Computed values

| Formula | Symmetry | Case | Method | Remark | Result |
|---|---|---|---|---|---|
| GaTaO4 | I41md, No. 109 | - | PBEsol | - | orientationally averaged effective hole mass (harmonic average) 1.949 m0; Hill shear modulus 100.5 GPa; Young's modulus (Voigt–Reuss–Hill average) 261.9 GPa; elastic stiffness c11 431.8 GPa; elastic stiffness c12 48.31 GPa |
| CsNdS2 | P63/mmc, No. 194 | at 1 gigapascals | r2SCAN | - | maximum spin magnetic moment on a single atom 3.006 Bohr magnetons |
| Cu2Te2S | C2/m, No. 12 | - | PBEsol | - | lowest zone-centre optic mode frequency (negative when imaginary) 36.19 1/cm |
| SrMgMnPt2 | I-4m2, No. 119 | - | PET-OMat-S (machine-learned potential) | not the ground state | formation energy from the elements -0.6 eV per atom |
| ordered Ga0.8Al0.2P0.6As0.4 | R3m, No. 160 | - | PBEsol | - | orientationally averaged effective hole mass (harmonic average) 0.173 m0; Hill shear modulus 47.55 GPa; Young's modulus (Voigt–Reuss–Hill average) 118.8 GPa; elastic stiffness c11 151.0 GPa; elastic stiffness c12 47.77 GPa |
| MoSi2 | P4/mmm, No. 123 | with the lattice vectors of FeSi2 | PBEsol | - | lowest zone-centre optic mode frequency (negative when imaginary) 229.6 1/cm |
| ordered Mg0.25Zn0.75Se0.5Te0.5 | Pm, No. 6 | with the lattice vectors of CdZn3Se2Te2 | AM05 | - | calculated lowest direct band-gap energy E_dir 0.997 eV |
| CoInSi | P21/m | +2% biaxial strain in the (010) plane | PET-OMat-S (machine-learned potential) | - | average volume per atom 16 Å³/atom |
| Ca2Ga3 | Immm, No. 71 | - | HSE06 | - | calculated energy band gap 0.0 eV |
| ordered Ga0.4Al0.6As | Cm, No. 8 | at 1 gigapascals | PBEsol | - | a-axis length 13.23 Å; b-axis lattice constant 3.993 Å; unit-cell edge length c 9.774 Å; D_calc 4.397 g/cm^3; mean distance to the closest neighbouring atom 2.442 Å; distance from arsenic to the closest atom in its first coordination shell 2.440 Å |
| Zr7Mo | P4/mmm | - | PBEsol | without LO-TO splitting | ω_max(Γ) 195 1/cm |
| KGeO6I | P312, No. 149 | - | PBEsol | - | average volume per atom 15 Å³/atom |
| PdSnF6 | R-3m | on the lattice of PdPbF6 | PBEsol | - | mean distance to the closest neighbouring atom 2.017 Å; Sn-site bond length averaged over the 12 nearest neighbours 2.716 Å |
| Hf5Mg | P4/mmm | - | LDA | - | average volume per atom 21 Å³/atom |
| TiNbSi | P4/nmm | - | HISS | - | lowest zone-centre optic mode frequency (negative when imaginary) 146.9 1/cm |
| zinc-blende CdS | - | +1% isotropic strain within the (111) plane | Stillinger-Weber (force field) | - | strain-induced change in total energy 2.114 meV/atom; direction-averaged in-plane stress σ_ip (positive for tension) 1.344 GPa |
| Zr3S4Se2 | P3m1, No. 156 | - | HSE06+D3(BJ) | - | formation energy from the elements -1.8 eV per atom |
| Mg3Mn3Se4Te2 | P3m1 | - | HLE17 | not the ground state | net magnetization 1.3 μB/atom |
| V2Sn | I4/mmm, No. 139 | biaxially strained by +2% in the (100) plane, cell otherwise fixed | PBEsol | - | average DOS within approximately ±0.2 eV of the Fermi level 0.669 states/eV per atom; ⟨v_F⟩ 3.278 10⁵ m/s; strain-induced change in total energy 13.09 meV/atom; direction-averaged in-plane stress σ_ip (positive for tension) 6.522 GPa |
| TiMoC2 | R3m, No. 160 | - | PBEsol | - | lowest zone-centre optic mode frequency (negative when imaginary) 231.5 1/cm |
| ZnTe | P6422 | -2.4% biaxial strain in the (11-20) plane | bond-order (force field) | doubtful: it relaxed to a cell whose proportions differ from the given one's by over 8% | strain-induced change in total energy 9.454 meV/atom; direction-averaged in-plane stress σ_ip (positive for tension) -2.580 GPa |
| CoPtSe4 | P2/m, No. 10 | -3% axial strain in the [010] direction | HSE06 | - | calculated energy band gap 0.0 eV |
| ordered BeHg0.5Zn0.5S2 | Cm, No. 8 | with the lattice vectors of Be2HgZnSe4 | HSE06 | without LO-TO splitting | ω_max(Γ) 498 1/cm |
| CuAg | P4/nmm, No. 129 | - | PBEsol | - | c-axis resistivity scaling figure of merit (ρ_0λ) 9.384 10⁻¹⁶ Ω m² |
| Al2B | P63/mmc | - | rev-vdW-DF2 | - | formation energy from the elements 0.1 eV per atom |
| HfPdCuIn | F-43m | - | PET-OMAD-S (machine-learned potential) | - | average volume per atom 17 Å³/atom |
| AlBN2 | P-4m2 | at 2.5 GPa | LDA | - | average volume per atom 8 Å³/atom |
| NiAg2 | I4/mmm | - | PET-OMat-S (machine-learned potential) | - | elastic stiffness c44 58.49 GPa; Hill-averaged Poisson ratio 0.355; polycrystalline P-wave velocity 4.021 km s⁻¹; speed of sound (shear waves, polycrystal) 1.906 km s⁻¹; Debye temperature Θ_D from the average sound velocity 257.2 K |
| TlSrBr3 | R3c, No. 161 | - | r2SCAN+rVV10 | - | formation energy from the elements -2.0 eV per atom |
| ordered InBr0.25Cl0.75 | Cm, No. 8 | - | HSE06 | - | orientationally averaged effective hole mass (harmonic average) 0.448 m0; max. Γ phonon freq. (computed cell) 132.7 1/cm; InCl–InBr mixing energy (Cmcm endmembers as reference) 3.448 meV/atom |
| Hg3Se2Te | P3m1, No. 156 | - | r2SCAN+SOC | - | average volume per atom 31 Å³/atom |
| VGeO4 | I-4, No. 82 | -1% axial strain in the [001] direction | HSE06 | - | calculated energy band gap 2.7 eV |